Computed values

| Crystal | Symmetry | Functional | Threshold energy for direct absorption of 1 per micrometer [eV] | Calculated absorption onset energy minus bandgap [eV] | Threshold energy for direct absorption of 10 per micrometer [eV] | α at 589 nm (direct transitions only) [per μm] | Ideal solar cell efficiency for a 0.5 μm thick absorber with direct absorption only [%] |
|---|---|---|---|---|---|---|---|
| C11H11NO4S | P-1 | r2SCAN+rVV10 shifted to the HSE06 gap | 3.31 | 0.04 | 3.41 | 0.00 | 2.2 |
| CaNi2TeO6 | R3 | r2SCAN+U shifted to the HSE06 gap | 4.40 | 0.50 | 4.60 | 0.00 | 0.0 |
| InZnCl3 | Cc | r2SCAN+rVV10 shifted to the HSE06 gap | 4.45 | 0.06 | 4.55 | 0.00 | 0.0 |
| C14H10CdN6Zn | Cccm | r2SCAN+rVV10 shifted to the HSE06 gap | 5.26 | 0.06 | 5.58 | 0.00 | 0.0 |
| RbKV2O6 | C2/c | r2SCAN shifted to the HSE06 gap | 4.75 | 0.10 | 4.90 | 0.00 | 0.0 |
| NaHS3 | P21 | r2SCAN shifted to the HSE06 gap | 2.90 | 0.15 | 3.51 | 0.00 | 5.3 |
| KSH | P21/m | r2SCAN shifted to the HSE06 gap | 4.47 | 0.03 | 5.41 | 0.00 | 0.0 |
| C12H20CuN12Na2O18 | P-1 | r2SCAN+rVV10 shifted to the HSE06 gap | 5.04 | 0.51 | 7.20 | 0.00 | 0.0 |
| GaSF | Pnnm | r2SCAN+rVV10 shifted to the HSE06 gap | 4.54 | 0.12 | 5.20 | 0.00 | 0.0 |
| Y2GeS5 | P21/c | r2SCAN shifted to the HSE06 gap | 3.12 | 0.26 | 3.33 | 0.00 | 3.1 |
| Bi2AcRb3S6 | C2/m | r2SCAN+rVV10 shifted to the HSE06 gap | 3.36 | 0.35 | 3.43 | 0.00 | 2.0 |
| NiCd2Rb3F9 | P-3m1 | r2SCAN+U shifted to the HSE06 gap | 6.21 | 0.97 | 7.09 | 0.00 | 0.0 |
| C12H9ClN4O6 | P21 | r2SCAN+rVV10 shifted to the HSE06 gap | 2.87 | 0.00 | 3.32 | 0.00 | 5.5 |
| CdC7H2O6·3H2O | P1 | r2SCAN shifted to the HSE06 gap | 4.48 | 0.11 | 4.76 | 0.00 | 0.0 |
| AgK4Br5 | I4 | r2SCAN+rVV10 shifted to the HSE06 gap | 4.85 | 0.66 | 5.41 | 0.00 | 0.0 |
| orthorhombic AgSCN | Pnnm | r2SCAN shifted to the HSE06 gap | 3.82 | 0.26 | 4.63 | 0.00 | 0.3 |